Calculated properties

## monoclinic potassium lanthanum titanium oxide KLaTi₂O₆ (space group C2/m), [010] axis strained by +2%, remaining dimensions unchanged
PBEsol results
remark: without LO-TO splitting
maximum zone-center phonon frequency (no LO-TO splitting): 821 cm⁻¹

## Cd2Mg2STe2Se (space group Amm2)
vdW-DF-cx results
formation energy per atom: -0.78 eV/atom

## tetragonal Ru-Ni-Al-Ga compound Ru₄Ni₂Al₃Ga₃ (space group I4/mmm)
WC results
D(E) averaged from about 0.4 eV below to about 0.4 eV above EF: 0.580 states/eV per atom

## rhombohedral Al₃As₃GaSb (space group R3m)
SCAN+rVV10 results
volume per atom: 24.1 A^3/atom